formula, symmetry, case, functional, remark, result, experiment
Sr9Pb3O2, P-3m1, -, r²SCAN, -, mean atomic volume 31.0 Å³/atom, -
Cd₅Al₂Te₈, "I-4m2, tetragonal", -, r2SCAN+rVV10, -, incompressibility 36 GPa, -
Hf₆Zr₃N, "Cmc2₁, orthorhombic", -, r²SCAN, -, incompressibility 117 GPa, -
andalusite (Al₂SiO₅), -, -, r²SCAN, -, incompressibility 159 GPa, "bulk modulus 162 GPa (andalusite, single crystal, 298 K, adiabatic)"
Er₆CoTe₂, "Amm2, orthorhombic", -, r2SCAN+rVV10, 4f moments left out; the magnetic order is undecided, maximum on-site magnetic moment 0.95 μ_B; magnetisation μ0M 0.00 T; unsigned degree of spin polarisation at EF 0.00 %; energy of the lowest non-ferromagnetic order relative to the ferromagnetic state -3 meV per magnetic atom, -
K₂Ba₈O₈(O₂), "P1, triclinic", V_O×, r2SCAN+rVV10, -, M_tot(with vacancy) − M_tot(pristine) 0.00 μ_B, -
CdBeS₂ (102) surface, "I-42d, tetragonal", -, r2SCAN+rVV10, -, specific surface energy 0.67 J/m2, -
Zn₂VO₄, "Imma, orthorhombic", -, r²SCAN, -, mean atomic volume 10.5 Å³/atom, -
CeAgSb₂, "P4/nmm, tetragonal", -, r²SCAN, the magnetic order is undecided, energy of the lowest non-ferromagnetic order relative to the ferromagnetic state -3 meV per magnetic atom, -
Er3InN, Pm-3m, (211) surface, r²SCAN, -, work function 2.95 eV, -
Zr₆GaC₄, "Cmcm, orthorhombic", -, r²SCAN, -, ρ 6.59 g/cm3; E_hull (compound itself excluded from the hull) -5 meV/atom; E_coh 7.05 eV per atom; density of states at the Fermi energy 0.31 per eV per atom, -
Th₂In (332) surface, "I4/mcm, tetragonal", -, r2SCAN+rVV10, -, work function 3.62 eV, -
NaCrO(AsO₄), "C2/c, monoclinic", -, r²SCAN, -, mean atomic volume 11.3 Å³/atom, -
Y₅In₃, "P6₃/mcm, hexagonal", -, r²SCAN, -, enthalpy of formation -0.54 eV per atom, -
Cd₃Bi₄As₂ (001) surface, "P-1, triclinic", -, r2SCAN+rVV10, -, work function 4.06 eV, -
orthorhombic BiVO₄, -, -, HSE06, -, "theoretical smallest direct band-gap energy Eg,dir 3.73 eV", -
Lu15BiV16O64, I-4m2, -, HSE06, -, theoretical band gap 4.08 eV, -
In4SbTe3, I4/mmm, -, the RPA on formation and cohesion (on r2SCAN's orbitals), -, formation energy in the random phase approximation -0.30 eV per atom; cohesive energy in the random-phase approximation 2.70 eV per atom, -
Ag2S, Cmcm, -, G0W0 from r2SCAN (with r2SCAN's spin-orbit coupling added), -, "theoretical Eg,dir − Eg (G0W0+SOC) 0.14 eV", -
ErSiH (130) surface, "Cmcm, orthorhombic", -, r²SCAN, -, specific surface energy 1.04 J/m2, -
Hf₅ZrN₆ (131) surface, "C2/m, monoclinic", -, r²SCAN, -, work function 2.15 eV, -
Rb₂MnO₄ (102) surface, "Pnma, orthorhombic", -, r²SCAN, -, specific surface energy 0.27 J/m2, -
TbZnGe, "P6₃/mmc, hexagonal", -, r2SCAN+rVV10, -, incompressibility 89 GPa, -
Sc₃IrSi₃, "Pnma, orthorhombic", -, r²SCAN, -, γ (most stable face and termination) 1.41 J/m2; WF of the most easily formed facet in its most stable termination 2.90 eV, -
ReB26N27, Cm, -, r2SCAN+rVV10, -, mean atomic volume 8.9 Å³/atom, -
Al₈TiGe₇O₂₈, "P1, triclinic", -, HSE06, -, theoretical band gap 5.70 eV, -
ScNi, "Pm-3m, cubic", -, r²SCAN, -, incompressibility 117 GPa, -
Ti₅TaC₃ (001) surface, "C2/m, monoclinic", -, r²SCAN, -, specific surface energy 2.76 J/m2, -
NaCaTa2O6, Cmmm, (110) surface, r²SCAN, -, specific surface energy 1.41 J/m2, -
YTe3, Cmcm, -, vdW-DF3-opt2, -, energy of exfoliation 24.25 meV/Å^2, -
KTP-type KCr(PO₄)F, -, -, r2SCAN+U, the magnetic order is undecided, magnetic moment per atom 0.38 Bohr magnetons per atom, -
Y₂Se₃, "Fddd, orthorhombic", -, a search for surface states (r2SCAN), may differ on a face or cut of like energy, theoretical extent of unoccupied surface states into the band gap 0.00 eV; theoretical in-gap extent of occupied surface states above the bulk VBM 0.15 eV; theoretical total in-gap energy width of surface states 0.15 eV, -